Nb2AlGdO6 (C2/m, No. 12) was studied in HSE, where its calculated E_gap equals 2.5 eV.